First-principles data

Within LAK on r²SCAN geometries, an In atom (bonded to 5 O at 2.06 to 2.21 Å) in amorphous InGaZnO_x (In/Ga/Zn molar ratio 4/1/1) (defect-free, quenched sample 4) (remark: such values missed their lab check, which had only other elements; a learned potential made the glass) is found to have a ¹¹⁵In nuclear quadrupole coupling constant (C_Q) of 53 MHz.